Task: estimate the DFT-r2SCAN result for ScAgAl2 in Pnma.
Answer: elastic constant C44 74.9 GPa, elastic constant C55 58.0 GPa and elastic constant C66 71.4 GPa

Task: estimate the DFT-r2SCAN result for Mg₄Au₂In in R-3m.
Answer: elastic constant C11 108 GPa, elastic constant C12 60.8 GPa, elastic constant C13 37.5 GPa, elastic constant C33 91.5 GPa, elastic constant C44 23.3 GPa and elastic constant C14 -13.8 GPa

Task: estimate the DFT-r2SCAN result for SmBi₂O₄Br in P4/mmm.
Answer: elastic constant C11 169 GPa, elastic constant C12 86.5 GPa, elastic constant C13 31.8 GPa, elastic constant C33 81.4 GPa, elastic constant C44 24.2 GPa and elastic constant C66 81.7 GPa

Task: estimate the DFT-r2SCAN result for Ni₄PdPt in Pmmm.
Answer: elastic constant C11 345 GPa, elastic constant C12 163 GPa, elastic constant C13 134 GPa, elastic constant C22 255 GPa, elastic constant C23 191 GPa and elastic constant C33 324 GPa

Task: estimate the DFT-r2SCAN result for SrCa2Si6 in C2/m.
Answer: elastic constant C46 -7.2 GPa

Q: What does r2SCAN+U give for La₂MnFeO₆ in C2/m?
A: The elastic constant C44 is 66.4 GPa, the elastic constant C55 is 81.9 GPa, the elastic constant C66 is 55.8 GPa, the elastic constant C15 is -36.2 GPa, the elastic constant C25 is -7.9 GPa and the elastic constant C35 is -19.5 GPa.

Task: estimate the DFT-r2SCAN result for MnPd6Zn in P4/mmm.
Answer: elastic constant C11 203 GPa, elastic constant C12 146 GPa, elastic constant C13 148 GPa, elastic constant C33 203 GPa, elastic constant C44 76.5 GPa and elastic constant C66 71.2 GPa

Q: What does DFT-r2SCAN give for YMg₃Ag₂ in P6₃/mmc?
A: The elastic constant C11 is 100 GPa, the elastic constant C12 is 47.3 GPa, the elastic constant C13 is 35.8 GPa, the elastic constant C33 is 94.8 GPa and the elastic constant C44 is 21.5 GPa.